Computed values

Crystal	Space group	System	Functional	Remark	Result
a Si dangling bond (backed by three C) near the interface of nitrided SiO2 on the polar faces of 4H-SiC	-	0.7 Å into the 4H-SiC from interface 1, the Si face, (0001), of 4H-SiC against nitrided SiO2, total charge 0, reaction: Si-H + HF → Si-F + H2	RPBE	one path at one site in one model; the products have a lower arrangement; not checked against measurements	activation energy for the reverse reaction, E_a,r 2.54 eV; ΔE = E_final − E_initial -0.90 eV
Hf-O bond breaking by acid hydrolysis (H₃O⁺, aqueous) in the Hf(OH)F₂-OHf(OH)₃ cluster model of HfO₂	-	explicit solvation by 3 extra waters, 1 molar etchant, hydrolytic mechanism	ωB97M-V/SMD//B3LYP-D4	this method missed its lab check; includes the metal's uptake of water; the metal may hold too few waters; forms with a further bridge, which can be much lower, were left out	ΔG of the reactant complex vs. separated reactants (25 °C) -150.5 kJ mol⁻¹; transition-state Gibbs energy with respect to the separated reactants (Hf–O scission, 25 °C) -80.8 kJ mol⁻¹; Gibbs free energy of the product complex relative to the separated reactants at 25 °C -106.6 kJ mol⁻¹
fluorinated bixbyite In₂O₃(111) with 3.4 bridging F per nm²	-	recoil ejection of O from the surface, kick 50° from the outward normal at a random open azimuth to the O atom with 3 O-In bonds to the surface, 0.63 Å below the highest atom, 1.78 nm² cell at 0 K	DFT-r2SCAN	not checked against measurements	vertical dissociation energy for removing a neutral oxygen atom at fixed geometry 6.26 eV
oxygen-deficient Dy-doped rutile TiO₂ (2 Ti-site Dy and 1 O vacancy in 16 f.u.)	-	lowest-energy config. found, stress = 0, SG P1, ideal rutile axes, a ≤ b	DFT (LDA)	the same calculation in r2SCAN+rVV10 missed its lab check; the rutile cell is partly reconstructed; the rutile cell can't hold a distortion that may lower it; the cell is polar, so this may be a frozen ferroelectric's response; undoped rutile TiO2 comes out much too soft	b-axis soft-mode frequency 45 cm⁻¹; fraction of the b-axis ionic permittivity due to the soft mode 0.10
copper at a coherent Σ3 (111)[1-10] twin boundary in face-centered cubic aluminum	-	Al-site substitution, solute areal density 7.24 nm⁻²	DFT-r2SCAN	the solute's site lies off the boundary plane	closest Cu-Al approach 2.68 Å; minimum Cu–Cu separation 2.82 Å; segregation-induced normal expansion of the grain boundary, relative to the undecorated boundary -0.16 Å
amorphous In-Ga-Zn oxide (In:Ga:Zn = 2:1:2)	-	In atom (bonded to 4 O; 3.79 Å from the defect) at interstitial H (charge -1; as H on metal; nearest metals Zn at 1.6 Å, In at 2.1 Å, In at 2.6 Å, In at 3.0 Å and In at 3.4 Å)	DFT-r2SCAN	such values missed their lab check, which had only other elements; a learned potential made the glass; usually not the lowest form at this charge	¹¹⁵In quadrupolar coupling constant C_Q 212 MHz; electric-field-gradient (EFG) asymmetry η 0.82
Si	Fd-3m	interstitial Au at the perfect screw dislocation, Burgers vector 1/2⟨110⟩, line along ⟨110⟩, core structure: glide set, reconstructed with a double period, one defect per 15.4 Å of line	DFT-r2SCAN	this method missed its lab check	segregation energy to the dislocation with E_F at VBM + 0.21 eV, sign chosen so that positive means attraction 2.15 eV; segregation energy to the dislocation with E_F at VBM + 0.57 eV, sign chosen so that positive means attraction 2.34 eV
amorphous In-Ga-Zn oxide (In:Ga:Zn = 4:1:1)	-	O atom (bonded to 1 In, 1 Ga and 1 Zn at 1.84 to 2.03 Å), defect-free, quenched sample 6	LAK on r2SCAN geometries	such values missed their lab check; a learned potential made the glass	nuclear quadrupole coupling constant C_Q of ¹⁷O 3.99 MHz
dissociation step *Hf(NH₂)F₄ → *HfF₄ + *NH₂ on the (100) facet of HfN terminated by both Hf and N	-	-	rev-vdW-DF2	-	Hf–N distance in the transition state, breaking bond 3.01 Å; imaginary frequency of the transition state (magnitude, rigid slab) 204 cm⁻¹; net QTAIM charge on the adsorbate in the transition state -1.23 e; zero-point vibrational energy correction to the forward reaction barrier -0.02 eV
wurtzite aluminum nitride	-	Ge-for-Al substitution neighboring a Hf-for-Al substitution, charge -1, spin 1/2, about Cs symmetry, nucleus: N with 3 Al at 1.86 to 1.89 Å and 1 Hf at 2.11 Å, 2.11 Å from the atom with the most spin, mean of 2 alike	PBEsol on HSE06 geometries	-	¹⁴N isotropic hyperfine coupling constant 1.29 MHz; dipolar hyperfine coupling T of ¹⁴N (A∥ = A_iso + 2T) 1.41 MHz; C_Q(¹⁴N) -0.80 MHz; local spin population from Voronoi analysis 0.043 electrons
Ni(dmap)2 adsorbed on Ni/Si-terminated NiSi(111) precovered with 2.6 H per nm²	-	1.54 nm² cell, dmap: 1-dimethylamino-2-propoxide	rev-vdW-DF2	this method missed its lab check on clean surfaces; an adsorbed state may be short-lived	ΔE_ads relative to the clean surface (positive = weaker adsorption) 0.73 eV
Al(CH₃)₂F* splitting into Al(CH₃)F* and CH₃* on the (110) facet of D0₂₃-ZrAl₃, Al-terminated	-	-	optB88-vdW//rev-vdW-DF2	the same calculation in rev-vdW-DF2 missed its lab check	transition-state energy relative to the adsorbed reactant 0.00 eV; apparent activation barrier, referenced to the gas-phase reactant -1.51 eV
HF adsorbed on Ru(0001) precovered with 11.8 F per nm²	-	1.02 nm² cell	rev-vdW-DF2	this method missed its lab check on clean surfaces; an adsorbed state may be short-lived; it binds differently on the clean surface	ΔE_ads relative to the clean surface (positive = weaker adsorption) -0.44 eV
surface reaction NH₃* → NH₂* + H* on the (211) face of rhodium at an initial methylcyclopentadienyl (MeCp) coverage of 1.7 nm⁻²	-	slab cell with a surface area of 1.78 nm²	harmonic transition-state theory on optB88-vdW//rev-vdW-DF2	the same calculation in rev-vdW-DF2 missed its lab check on clean surfaces' barriers; the layer has a lower arrangement that the search missed; any barrier to entering the layer is left out	log10 of the reactive sticking probability at 300 °C, assuming no blocking by the layer -2.4
NbSi2	P6222	Bi on Si's site	DFT-r2SCAN	-	net Bader charge of bismuth -0.28 e; local magnetic moment on Bi 0 Bohr magnetons; defect relaxation volume 13.1 Å³; d_min(Bi-Nb) 2.72 Å; d_min(Bi-Si) 2.75 Å
amorphous In-Ga-Zn oxide (In:Ga:Zn = 3:1:1)	-	O atom (neighbours Ga at 1.89 Å (which has 4 O), Ga at 1.89 Å (4 O), In at 2.21 Å (5 O); 2.49 Å from the defect) at interstitial H (charge -1; as H on metal; nearest metals In at 1.7 Å, Ga at 2.4 Å, Ga at 2.9 Å, In at 2.9 Å and In at 3.2 Å)	HSE06 on r2SCAN geometries	such values missed their lab check; a learned potential made the glass; usually not the lowest form at this charge	nuclear quadrupole coupling constant C_Q of ¹⁷O 5.40 MHz; electric-field-gradient (EFG) asymmetry η 0.81